DFT results

RPBE at r²SCAN's lattice gives Si on Al's site next to a vacancy of Al in wurtzite AlN (space group P63mc) (charge -2, C1 symmetry) a d_min(Si–N) at the defect of 1.686 angstrom.